Simulation summary

1. orthorhombic Br4 K2 Sn1 (P21212): r2SCAN+rVV10 dNN(Sn–Br) 2.93 angstrom, dNN(K–Br) 3.22 angstrom
2. rhombohedral Li12 N6 Pu1 (R-3): r2SCAN dNN(Li–N) 2.00 angstrom, dNN(Pu–N) 2.22 angstrom
3. orthorhombic Au1 Mg4 Sn2 (Cmmm): r2SCAN dNN(Mg–Au) 2.77 angstrom, dNN(Mg–Sn) 2.97 angstrom
4. NiPd4Pt (C2/m): r2SCAN dNN(Ni–Pd) 2.65 angstrom, dNN(Pd–Pt) 2.71 angstrom
5. monoclinic K4P4O8N4H4·4H2O (P21/c): r2SCAN dNN(O–H) 0.98 angstrom, dNN(N–H) 1.02 angstrom, dNN(P–O) 1.50 angstrom, dNN(K–O) 2.68 angstrom
6. SrLaAuTe3 (Pnma): r2SCAN+rVV10 dNN(Au–Te) 2.74 angstrom, dNN(La–Te) 3.21 angstrom, dNN(Sr–Te) 3.37 angstrom
7. monoclinic Cu1 O14 P4 Sc2 (P21/c): r2SCAN+U dNN(P–O) 1.50 angstrom, dNN(Cu–O) 1.93 angstrom, dNN(Sc–O) 2.02 angstrom
8. tetragonal Ho1 Mn12 (I-4m2): r2SCAN shortest Mn–Mn bond length 2.51 angstrom, dNN(Ho–Mn) 3.12 angstrom
9. tetragonal Cr1 Ni14 Si1 (P4/mmm): r2SCAN shortest Ni–Ni bond length 2.45 angstrom, dNN(Ni–Si) 2.46 angstrom, dNN(Cr–Ni) 2.47 angstrom
10. tetragonal Ca1 Rh1 Sb2 (P4/nmm): r2SCAN dNN(Rh–Sb) 2.62 angstrom, shortest Sb–Sb bond length 3.08 angstrom, dNN(Ca–Sb) 3.28 angstrom
11. orthorhombic As2 Cs2 K1 Mn1 (Ibam): r2SCAN+rVV10 dNN(Mn–As) 2.55 angstrom, dNN(K–As) 3.27 angstrom, dNN(Cs–As) 3.60 angstrom
12. monoclinic Ba2 Ga3 Mg1 (Cm): r2SCAN shortest Ga–Ga bond length 2.68 angstrom, dNN(Mg–Ga) 2.88 angstrom, dNN(Ba–Ga) 3.37 angstrom